{"formula": "L12 GeNi3", "sg": "Pm-3m, #221", "xc": "PW91", "remark": "doubtful", "density of states within about 0.2 eV of the Fermi level [states/eV per atom]": 0.494}
{"formula": "monoclinic Ge2Si2Ti3V", "sg": "Pm, #6", "case": "fixed HfTi3Si2Ge2 cell", "xc": "LAK", "density of states within about 0.2 eV of the Fermi level [states/eV per atom]": 0.523}